Relaxed structures from a DFT study of these cases:
- N on O's site with added H near the interface of amorphous HfO2 on amorphous InGa3Zn2O8
- N on O's site near the interface of amorphous HfO2 on amorphous InGa3Zn2O8

They can include metastable forms and reference structures, such as a clean host or a free molecule. Learned potentials proposed many of the starting structures, and made any amorphous part.

A periodic cell (Ga30HHf40In10NO159Zn20, charge +6), relaxed in r2SCAN:
261
Lattice="11 0 0 0 11 0 0 0 25.96" pbc="T T T"
Ga 0.895 4.934 0.217
O 0.608 1.407 0.439
Ga 1.854 9.387 0.562
O 4.411 10.978 0.642
O 4.552 5.761 0.756
O 0.639 8.035 0.802
Zn 4.849 1.883 0.939
O 3.494 8.493 0.928
In 9.684 2.484 1.029
O 10.287 5.87 0.976
O 7.735 9.975 1.349
O 1.845 5.622 1.704
O 7.251 5.905 1.702
Zn 7.311 0.863 1.76
Zn 7.165 7.989 1.762
In 9.824 9.888 1.857
O 1.03 10.381 1.949
Zn 5.753 4.612 2.029
Ga 1.42 1.348 2.142
O 3.202 2.001 2.066
Ga 4.589 9.802 2.097
O 6.221 2.66 2.166
Zn 2.713 3.874 2.288
Ga 0.477 6.872 2.32
O 9.186 7.879 2.341
In 3.479 6.845 2.435
O 9.389 0.912 2.46
O 0.803 3.168 2.514
Ga 8.947 5.558 2.521
O 8.909 3.691 2.564
O 5.326 8.118 2.823
O 5.83 0.099 3.008
O 4.17 4.806 3.284
O 1.682 7.925 3.26
O 3.41 10.245 3.458
Zn 4.14 1.114 3.624
O 10.587 5.83 3.592
Zn 7.517 2.906 3.651
Ga 1.597 9.764 3.716
O 1.18 0.799 4.036
Ga 0.318 4.181 3.986
O 8.134 6.1 4.226
O 10.247 9.738 4.199
In 10.076 0.919 4.478
In 9.033 7.972 4.471
Ga 6.748 10.659 4.511
O 3.637 6.939 4.688
Ga 5.499 7.865 4.682
O 7.108 8.904 4.787
O 7.991 1.057 4.904
Ga 3.591 5.057 5.032
O 3.683 2.193 5.108
O 10.306 3.038 5.06
O 1.77 4.688 5.072
O 6.681 3.585 5.232
Ga 7.276 5.264 5.561
O 1.702 9.459 5.607
O 5.878 6.413 5.761
In 1.96 1.375 5.905
Ga 2.749 8.021 5.883
O 5.859 0.252 6.026
Zn 5.048 2.931 6.174
O 4.532 8.72 6.29
Zn 10.898 9.447 6.302
O 9.73 7.91 6.463
O 10.87 0.467 6.557
Ga 7.432 1.23 6.699
O 3.895 4.551 6.848
Ga 10.417 3.348 6.853
Zn 1.639 5.142 7.011
Ga 4.691 10.375 7.115
O 8.129 5.283 7.234
O 3.057 0.23 7.35
O 1.173 2.804 7.257
O 2.053 7.089 7.304
Zn 5.462 7.269 7.398
O 10.75 5.035 7.515
Ga 9.566 6.456 7.523
O 6.237 2.305 7.608
O 9.041 2.353 7.635
O 8.307 10.799 7.616
Ga 9.933 0.576 8.176
O 7.095 7.698 8.433
In 7.536 3.743 8.525
Ga 7.451 9.467 8.545
O 0.212 9.861 8.613
Ga 2.028 10.384 8.631
O 5.722 10.28 8.711
Ga 4.116 4.622 8.761
Zn 1.901 2.459 8.922
O 4.463 6.736 8.94
Ga 2.652 7.263 9.063
O 3.272 9.133 9.137
O 3.815 2.776 9.222
Zn 5.449 1.569 9.296
O 9.911 7.095 9.3
O 5.857 4.632 9.388
O 2.426 5.344 9.426
O 1.932 0.653 9.945
O 9.974 1.02 10.011
Ga 10.661 8.686 9.964
O 8.694 9.467 10.032
O 7.15 2.318 10.095
In 6.299 6.577 10.062
O 1.325 7.722 10.375
Ga 4.512 9.823 10.379
O 8.115 5.196 10.46
Ga 9.739 5.916 10.644
O 1.397 3.119 10.687
O 4.766 0.569 10.857
Ga 8.399 1.303 10.931
Zn 0.532 0.141 11.093
O 5.976 8.765 11.101
Ga 1.989 4.896 11.173
In 3.285 1.983 11.279
Zn 7.258 3.786 11.532
Ga 7.588 9.504 11.457
O 0.004 5.13 11.637
O 3.544 4.034 11.789
O 0.023 9.308 11.848
In 10.787 2.845 11.882
O 5.607 6.307 12.007
O 3.484 9.049 11.993
O 8.789 2.653 12.14
O 7.513 0.176 12.153
Ga 1.746 8.158 12.166
N 9.286 7.406 12.432
O 0.011 0.949 12.744
Ga 4.854 4.813 12.699
O 2.052 6.278 12.733
O 8.334 8.2 12.714
Zn 5.122 8.01 12.75
O 2.705 0.999 12.981
O 6.214 3.585 13.099
H 8.993 3.729 13.303
O 9.928 7.08 13.436
O 1.05 3.44 13.502
Zn 10.178 10.336 13.456
Zn 3.218 10.199 13.557
O 9.393 4.417 13.882
Hf 0.404 5.239 13.859
Hf 6.955 0.924 14.146
O 1.92 8.462 14.103
Hf 1.388 1.492 14.436
O 4.436 5.197 14.494
O 8.591 10.777 14.542
O 4.898 8.019 14.648
Hf 3.165 6.891 14.78
O 5.268 1.918 14.982
O 5.942 10.534 15.14
O 0.242 10.755 15.149
Hf 5.81 3.874 15.227
Zn 8.585 6.54 15.181
O 10.572 2.202 15.323
O 1.72 5.575 15.334
O 7.914 2.228 15.357
O 2.845 10.784 15.359
O 7.357 5.109 15.644
O 2.469 2.489 15.743
O 10.252 5.681 15.651
Hf 9.288 3.774 15.961
O 8.011 8.066 16.024
Hf 9.534 0.721 16.082
Hf 6.116 8.784 16.337
Hf 1.373 9.416 16.263
Hf 4.476 0.646 16.402
O 2.633 7.669 16.583
O 10.907 8.001 16.754
O 0.114 3.93 17.139
Hf 0.744 6.153 17.132
O 5.443 3.945 17.163
O 5.474 7.17 17.44
O 4.654 9.742 17.394
Hf 1.958 3.075 17.522
O 10.076 10.351 17.496
O 5.986 1.113 17.687
O 8.496 4.293 17.714
O 9.451 1.865 17.809
Hf 9.066 8.508 17.824
Hf 6.829 5.573 17.902
O 7.327 9.647 17.908
O 2.095 10.102 17.908
O 3.551 1.788 18
O 2.307 5.001 18.047
Hf 3.643 8.082 18.453
O 1.014 1.651 18.591
O 8.21 6.844 18.652
Hf 5.344 2.788 18.913
O 10.771 5.742 18.891
Hf 10.081 3.639 18.977
O 1.682 7.557 19.029
Hf 10.254 0.482 19.199
Hf 6.611 0.042 19.375
Hf 2.75 0.421 19.457
O 6.152 4.721 19.53
O 10.124 8.401 19.564
O 3.903 6.496 19.699
O 7.043 2.101 19.831
Hf 1.833 5.677 20
O 3.512 9.466 20.004
O 4.743 0.953 20.062
O 8.537 10.795 20.096
O 0.865 3.862 20.213
O 0.847 10.736 20.236
O 8.875 4.538 20.267
O 9.947 2.096 20.463
O 4.194 3.459 20.451
Hf 9.479 6.494 20.483
Hf 0.884 8.751 20.61
O 6.262 9.814 20.995
O 2.402 1.609 21.141
Hf 4.781 5.345 21.25
O 0.429 6.754 21.303
O 8.092 7.698 21.316
Hf 7.643 3.31 21.364
Hf 0.613 2.331 21.596
O 2.711 5.621 21.79
Hf 4.455 9.062 21.89
Hf 8.212 9.642 21.856
O 5.357 7.207 22.045
O 10.347 9.441 21.984
Hf 4.244 2.042 22.064
O 6.669 4.927 22.054
O 2.358 8.444 22.073
O 9.177 5.716 22.45
O 6.262 2.175 22.505
O 4.237 10.983 22.525
O 4.279 4.009 22.925
O 8.746 2.871 22.977
Hf 7.302 6.705 22.979
Hf 1.705 6.803 23.139
O 0.544 3.541 23.151
O 0.488 0.989 23.26
O 7.326 8.723 23.519
O 8.764 10.801 23.504
Hf 10.746 10.195 23.801
Hf 9.69 4.452 23.936
O 3.219 1.767 24.048
O 0.424 8.251 24.002
O 4.31 8.94 24.023
Hf 7.148 2.207 24.419
O 3.166 6.381 24.433
O 0.368 5.837 24.532
O 5.856 5.98 24.499
O 6.118 0.332 24.634
Hf 3.969 10.885 24.566
Hf 1.317 2.23 24.722
O 8.583 6.49 24.718
Hf 4.194 4.511 24.821
O 1.944 10.376 24.989
O 8.135 3.876 25.182
Hf 7.557 10.014 25.177
O 5.492 3.034 25.401
Hf 10.243 7.407 25.423
Hf 4.707 7.491 25.381
O 9.671 9.449 25.533
O 10.745 3.552 25.552
O 2.393 3.858 25.594
Zn 7.268 5.469 25.815
O 8.213 1.235 25.897
O 6.367 8.415 25.942

A periodic cell (Ga30HHf40In10NO159Zn20, charge +6), relaxed in HSE06:
261
Lattice="11 0 0 0 11 0 0 0 25.96" pbc="T T T"
Ga 0.891 4.943 0.198
O 0.606 1.42 0.451
Ga 1.846 9.386 0.565
O 4.428 10.982 0.637
O 4.546 5.772 0.754
O 0.634 8.036 0.792
Zn 4.843 1.895 0.936
O 3.49 8.501 0.92
In 9.686 2.475 1.026
O 10.281 5.882 0.963
O 7.746 9.976 1.333
O 1.839 5.623 1.682
O 7.254 5.898 1.7
Zn 7.313 0.859 1.753
Zn 7.165 7.985 1.751
In 9.814 9.886 1.87
Zn 5.742 4.62 2.035
O 1.015 10.377 1.952
O 3.194 1.999 2.064
Ga 4.597 9.805 2.085
Ga 1.414 1.348 2.152
O 6.214 2.665 2.171
Zn 2.7 3.875 2.286
Ga 0.476 6.865 2.303
O 9.18 7.885 2.348
In 3.469 6.849 2.418
O 9.392 0.909 2.462
O 0.814 3.161 2.541
O 8.915 3.688 2.548
Ga 8.951 5.553 2.514
O 5.31 8.118 2.816
O 5.837 0.096 3.009
O 1.692 7.921 3.223
O 4.144 4.821 3.284
O 3.416 10.249 3.436
Zn 4.138 1.118 3.613
Zn 7.52 2.913 3.646
O 10.594 5.819 3.568
Ga 1.624 9.755 3.692
O 1.171 0.783 4.043
Ga 0.308 4.177 3.993
O 8.155 6.088 4.229
O 10.191 9.74 4.204
In 10.07 0.912 4.475
In 9.002 7.973 4.466
Ga 6.747 10.663 4.514
O 3.629 6.952 4.688
Ga 5.484 7.872 4.67
O 7.09 8.904 4.766
O 7.992 1.049 4.916
Ga 3.57 5.079 5.029
O 3.682 2.149 5.129
O 10.305 3.026 5.06
O 1.756 4.698 5.08
O 6.671 3.602 5.216
Ga 7.27 5.272 5.555
O 1.688 9.437 5.569
O 5.886 6.431 5.746
In 1.955 1.351 5.905
Ga 2.755 8.031 5.892
O 5.869 0.236 6.038
Zn 5.05 2.935 6.161
Zn 10.879 9.441 6.248
O 4.527 8.726 6.288
O 9.734 7.884 6.441
O 10.85 0.443 6.556
Ga 7.436 1.21 6.71
O 3.904 4.558 6.827
Ga 10.417 3.319 6.853
Zn 1.607 5.182 6.995
Ga 4.691 10.374 7.12
O 8.124 5.279 7.229
O 3.041 0.195 7.341
O 1.157 2.758 7.253
O 2.057 7.105 7.309
Zn 5.47 7.275 7.389
O 10.736 5.013 7.51
Ga 9.565 6.443 7.511
O 6.244 2.297 7.601
O 9.035 2.343 7.638
O 8.298 10.784 7.635
Ga 9.928 0.55 8.177
O 7.083 7.697 8.449
In 7.527 3.738 8.506
Ga 7.441 9.461 8.57
O 0.217 9.871 8.648
Ga 4.111 4.634 8.738
O 5.715 10.267 8.713
Ga 2.03 10.388 8.654
Zn 1.899 2.474 8.924
O 4.459 6.736 8.924
Ga 2.657 7.267 9.068
O 3.808 2.798 9.223
O 3.268 9.138 9.164
Zn 5.443 1.609 9.305
O 5.858 4.644 9.34
O 9.926 7.083 9.29
O 2.432 5.351 9.429
O 1.928 0.669 9.95
O 9.951 1.005 10.006
In 6.286 6.566 10.048
Ga 10.673 8.669 9.968
O 8.687 9.445 10.045
O 7.152 2.346 10.102
O 1.332 7.714 10.376
Ga 4.519 9.837 10.382
O 8.105 5.217 10.464
Ga 9.741 5.897 10.621
O 1.384 3.131 10.689
O 4.749 0.587 10.84
Ga 8.397 1.328 10.933
Zn 0.502 0.148 11.072
O 5.976 8.795 11.115
Ga 1.986 4.899 11.171
In 3.271 1.99 11.276
Zn 7.275 3.803 11.546
Ga 7.588 9.52 11.467
O 10.997 5.14 11.638
O 3.533 4.033 11.793
O 0.045 9.303 11.843
In 10.808 2.849 11.913
O 5.569 6.315 11.973
O 3.481 9.059 12.003
O 8.814 2.676 12.125
O 7.526 0.194 12.159
Ga 1.754 8.165 12.164
N 9.253 7.417 12.44
O 0.041 0.956 12.747
Ga 4.838 4.827 12.695
O 2.041 6.29 12.735
Zn 5.116 8.015 12.743
O 8.314 8.199 12.72
O 2.73 1.026 12.991
O 6.215 3.638 13.109
H 9.009 3.717 13.315
O 9.875 7.059 13.427
O 1.059 3.458 13.507
Zn 10.23 10.336 13.466
Zn 3.213 10.219 13.557
O 9.405 4.397 13.899
Hf 0.399 5.249 13.862
O 1.929 8.473 14.113
Hf 6.991 0.895 14.171
Hf 1.415 1.51 14.448
O 4.419 5.204 14.488
O 8.625 10.751 14.544
O 4.902 8.01 14.647
Hf 3.162 6.901 14.784
O 5.316 1.912 14.991
Hf 5.784 3.884 15.227
Zn 8.571 6.518 15.196
O 5.964 10.519 15.155
O 0.269 10.76 15.162
O 10.607 2.205 15.337
O 1.709 5.598 15.332
O 7.972 2.18 15.37
O 2.854 10.81 15.366
O 2.484 2.525 15.743
O 7.351 5.08 15.654
O 10.25 5.674 15.656
Hf 9.304 3.758 15.975
O 8.011 8.047 16.047
Hf 9.564 0.718 16.077
Hf 1.396 9.407 16.263
Hf 4.507 0.626 16.408
Hf 6.119 8.761 16.351
O 2.642 7.667 16.589
O 10.918 8.006 16.762
Hf 0.737 6.148 17.135
O 0.123 3.934 17.151
O 5.447 3.942 17.171
O 4.653 9.729 17.38
Hf 1.968 3.074 17.527
O 5.48 7.156 17.453
O 10.053 10.347 17.504
O 5.996 1.102 17.701
O 8.509 4.287 17.72
O 9.482 1.868 17.805
Hf 9.061 8.504 17.834
Hf 6.837 5.552 17.914
O 7.314 9.623 17.927
O 2.111 10.085 17.911
O 3.561 1.779 17.991
O 2.299 5.003 18.047
Hf 3.644 8.075 18.462
O 1.035 1.637 18.585
O 8.214 6.831 18.662
Hf 5.347 2.775 18.918
O 10.78 5.738 18.906
Hf 10.093 3.638 18.985
O 1.688 7.558 19.044
Hf 10.265 0.482 19.196
Hf 6.619 0.037 19.389
Hf 2.755 0.413 19.452
O 6.168 4.695 19.541
O 10.119 8.388 19.572
O 3.897 6.479 19.698
O 7.042 2.092 19.843
Hf 1.829 5.678 20.001
O 3.551 9.463 19.997
O 4.744 0.954 20.062
O 8.547 10.79 20.095
O 0.875 3.853 20.213
O 0.858 10.722 20.221
O 8.886 4.526 20.274
O 9.976 2.085 20.456
O 4.201 3.456 20.455
Hf 9.474 6.488 20.486
Hf 0.868 8.745 20.618
O 6.276 9.825 21.012
O 2.406 1.6 21.139
Hf 4.768 5.345 21.256
O 0.426 6.752 21.31
O 8.1 7.702 21.325
Hf 7.617 3.331 21.361
Hf 0.624 2.328 21.6
O 2.705 5.624 21.791
Hf 4.463 9.069 21.89
Hf 8.222 9.643 21.859
O 5.354 7.213 22.039
O 10.355 9.449 21.988
Hf 4.241 2.039 22.065
O 6.651 4.942 22.059
O 2.361 8.446 22.059
O 9.159 5.712 22.448
O 6.253 2.191 22.51
O 4.24 10.987 22.53
O 4.265 4.008 22.924
O 8.728 2.881 22.964
Hf 7.296 6.714 22.977
Hf 1.709 6.814 23.135
O 0.535 3.532 23.157
O 0.491 0.992 23.268
O 7.329 8.729 23.517
O 8.773 10.795 23.509
Hf 10.753 10.198 23.806
Hf 9.686 4.448 23.926
O 0.431 8.257 24
O 4.305 8.945 24.021
O 3.212 1.763 24.051
Hf 7.14 2.22 24.417
O 3.167 6.388 24.432
O 0.364 5.842 24.519
O 5.849 5.989 24.5
O 6.126 0.34 24.632
Hf 3.971 10.887 24.567
Hf 1.315 2.237 24.729
O 8.582 6.502 24.709
Hf 4.19 4.523 24.813
O 1.947 10.383 25.002
O 8.129 3.887 25.162
Hf 7.562 10.017 25.17
O 5.484 3.048 25.399
Hf 10.244 7.411 25.412
Hf 4.704 7.499 25.38
O 9.676 9.448 25.529
O 10.739 3.557 25.557
O 2.388 3.865 25.581
Zn 7.276 5.48 25.808
O 8.21 1.257 25.9
O 6.362 8.423 25.94

A periodic cell (Ga30HHf40In10NO159Zn20, charge +6), relaxed in HSE06:
261
Lattice="11 0 0 0 11 0 0 0 25.96" pbc="T T T"
Ga 0.885 4.948 0.192
O 0.596 1.411 0.441
Ga 1.838 9.376 0.557
O 4.414 10.963 0.632
O 4.54 5.764 0.754
O 0.637 8.015 0.795
Zn 4.838 1.876 0.935
O 3.477 8.485 0.919
In 9.691 2.456 1.027
O 10.272 5.874 0.96
O 7.733 9.966 1.35
O 1.83 5.605 1.685
O 7.239 5.876 1.705
Zn 7.305 0.849 1.764
Zn 7.148 7.966 1.762
In 9.799 9.863 1.881
O 0.999 10.359 1.941
O 3.178 1.969 2.049
Zn 5.732 4.594 2.04
Ga 4.578 9.778 2.08
Ga 1.398 1.323 2.15
O 6.208 2.637 2.175
Zn 2.681 3.845 2.266
Ga 0.468 6.841 2.307
O 9.159 7.853 2.342
In 3.46 6.822 2.418
O 9.386 0.891 2.468
O 8.911 3.67 2.533
Ga 8.943 5.533 2.51
O 0.807 3.135 2.554
O 5.29 8.088 2.819
O 5.813 0.064 2.999
O 1.677 7.894 3.234
O 4.12 4.774 3.28
O 3.389 10.216 3.426
Zn 4.114 1.079 3.597
Zn 7.537 2.884 3.639
O 10.588 5.788 3.569
Ga 1.592 9.729 3.687
O 1.152 0.745 4.04
Ga 0.293 4.144 4.01
O 8.152 6.044 4.234
O 10.2 9.686 4.186
In 10.053 0.858 4.484
In 8.996 7.93 4.465
Ga 6.726 10.613 4.494
O 3.612 6.897 4.682
Ga 5.473 7.827 4.672
O 7.082 8.857 4.748
O 7.973 0.983 4.915
O 10.271 2.98 5.048
Ga 3.533 5.023 5.026
O 3.656 2.094 5.117
O 1.722 4.661 5.131
O 6.685 3.551 5.207
Ga 7.257 5.227 5.554
O 1.681 9.414 5.568
O 5.882 6.393 5.741
In 1.952 1.267 5.908
Ga 2.731 7.988 5.865
O 5.839 0.166 6.02
Zn 5.056 2.872 6.106
O 4.51 8.657 6.289
Zn 10.882 9.36 6.275
O 9.71 7.822 6.447
O 10.817 0.363 6.549
Ga 7.406 1.118 6.707
Ga 10.393 3.236 6.844
O 3.969 4.487 6.782
Zn 1.556 5.147 7.054
Ga 4.683 10.302 7.123
O 1.124 2.662 7.245
O 8.08 5.226 7.244
O 2.014 7.092 7.291
O 3.035 0.128 7.358
Zn 5.41 7.182 7.394
O 10.679 4.929 7.511
Ga 9.534 6.377 7.514
O 6.204 2.22 7.578
O 9.001 2.252 7.615
O 8.264 10.678 7.616
Ga 9.884 0.459 8.155
In 7.503 3.648 8.476
O 7.022 7.595 8.461
Ga 7.421 9.355 8.567
O 0.227 9.769 8.625
Ga 4.087 4.546 8.679
O 5.711 10.189 8.705
Ga 2.031 10.286 8.657
Zn 1.796 2.316 8.932
O 4.385 6.582 8.918
Ga 2.619 7.201 9.05
O 3.712 2.742 9.235
O 2.288 5.204 9.198
O 3.285 9.05 9.156
Zn 5.393 1.563 9.274
O 5.836 4.538 9.341
O 9.941 7.007 9.286
O 1.936 0.56 9.963
O 9.869 0.844 9.979
O 7.141 2.251 10.049
Ga 10.69 8.603 9.977
O 8.681 9.303 10.034
In 6.237 6.463 10.057
O 1.358 7.642 10.402
Ga 4.517 9.786 10.38
O 8.1 5.135 10.57
Ga 9.729 5.847 10.632
O 1.054 2.919 10.672
O 4.726 0.548 10.799
Ga 8.327 1.179 10.907
Ga 1.755 4.624 10.851
Zn 0.438 0.215 11.057
O 5.952 8.695 11.078
In 3.223 1.92 11.262
Zn 7.204 3.645 11.534
Ga 7.577 9.372 11.453
O 0.099 5.199 11.606
O 3.302 4.04 11.687
O 0.078 9.277 11.847
O 5.392 6.281 11.92
O 3.483 9.082 12.019
O 7.468 0.027 12.137
In 10.584 2.868 12.221
Ga 1.773 8.21 12.184
O 8.595 2.385 12.258
N 9.267 7.336 12.433
Ga 4.62 4.809 12.625
Zn 5.087 7.981 12.735
O 8.286 8.063 12.715
O 0.113 0.947 12.789
O 2.83 1.038 13.034
O 5.995 3.612 12.975
O 2.088 6.487 12.977
O 9.91 7.011 13.416
O 1.161 3.475 13.518
H 8.768 4.525 13.518
Zn 10.315 10.312 13.483
Zn 3.254 10.224 13.622
O 9.665 4.234 13.711
Hf 0.589 5.302 13.863
Hf 7.101 0.902 14.115
O 1.982 8.647 14.229
O 4.414 5.25 14.449
Hf 1.512 1.535 14.48
O 8.699 10.736 14.533
O 4.934 8.06 14.651
Hf 3.186 6.965 14.812
O 5.44 1.972 14.98
Hf 5.839 3.954 15.118
O 7.582 4.952 15.154
Zn 8.644 6.575 15.245
O 6.022 10.572 15.157
O 0.311 10.795 15.191
O 8.089 2.143 15.357
O 10.708 2.24 15.357
O 1.804 5.592 15.415
O 2.889 10.926 15.429
O 10.326 5.696 15.578
O 2.573 2.61 15.74
Hf 9.355 3.78 15.912
Hf 9.617 0.759 16.064
O 7.996 8.024 16.123
Hf 1.425 9.445 16.27
Hf 4.585 0.715 16.382
Hf 6.126 8.829 16.364
O 2.633 7.698 16.637
O 10.913 8.053 16.768
O 5.629 4.051 17.106
Hf 0.758 6.198 17.138
O 0.137 4.006 17.153
O 4.674 9.801 17.383
Hf 1.981 3.131 17.509
O 5.479 7.212 17.469
O 10.041 10.411 17.534
O 8.5 4.449 17.579
O 6.035 1.175 17.716
O 9.503 1.96 17.789
Hf 9.075 8.567 17.871
O 7.325 9.684 17.941
O 3.602 1.866 17.988
Hf 6.818 5.66 18.009
O 2.143 10.089 17.95
O 2.31 5.042 18.086
Hf 3.629 8.151 18.484
O 1.069 1.671 18.561
O 8.207 6.922 18.736
Hf 5.369 2.845 18.894
O 10.772 5.804 18.901
Hf 10.071 3.723 18.956
O 1.68 7.611 19.072
Hf 10.267 0.563 19.201
Hf 6.632 0.096 19.405
Hf 2.767 0.471 19.435
O 6.108 4.804 19.561
O 10.124 8.443 19.602
O 3.885 6.553 19.733
O 7.046 2.177 19.848
Hf 1.822 5.734 20.014
O 3.552 9.525 20.026
O 4.763 1.003 20.056
O 8.557 10.856 20.12
O 0.835 3.913 20.211
O 8.806 4.596 20.19
O 0.851 10.793 20.229
O 9.961 2.171 20.447
O 4.229 3.489 20.454
Hf 9.479 6.53 20.496
Hf 0.873 8.81 20.637
O 6.29 9.859 21.017
O 2.414 1.657 21.131
Hf 4.753 5.377 21.278
O 0.423 6.801 21.328
Hf 7.656 3.366 21.394
O 8.128 7.734 21.369
Hf 0.626 2.372 21.593
O 2.692 5.64 21.804
Hf 4.47 9.097 21.895
Hf 8.227 9.681 21.88
O 10.364 9.496 22.009
Hf 4.257 2.067 22.056
O 6.644 4.957 22.068
O 5.367 7.239 22.054
O 2.364 8.475 22.075
O 9.146 5.668 22.421
O 4.249 0.012 22.53
O 6.273 2.213 22.513
O 4.262 4.021 22.93
O 8.75 2.875 22.987
Hf 7.294 6.726 22.982
Hf 1.704 6.842 23.143
O 0.545 3.554 23.162
O 0.49 1.014 23.259
O 7.333 8.747 23.534
O 8.772 10.818 23.536
Hf 10.758 10.224 23.831
Hf 9.683 4.461 23.944
O 0.417 8.273 24.012
O 4.305 8.96 24.025
O 3.211 1.776 24.056
Hf 7.141 2.219 24.427
O 3.163 6.395 24.436
O 0.359 5.855 24.521
O 5.846 5.995 24.504
O 6.117 0.348 24.641
Hf 3.965 10.901 24.566
Hf 1.313 2.245 24.724
O 8.589 6.485 24.695
Hf 4.187 4.524 24.825
O 1.934 10.383 24.997
O 8.123 3.887 25.169
Hf 7.555 10.024 25.188
O 5.48 3.048 25.407
Hf 10.235 7.419 25.422
Hf 4.698 7.505 25.378
O 9.668 9.451 25.549
O 10.738 3.556 25.56
O 2.385 3.869 25.59
Zn 7.265 5.478 25.809
O 8.205 1.249 25.911
O 6.359 8.418 25.949
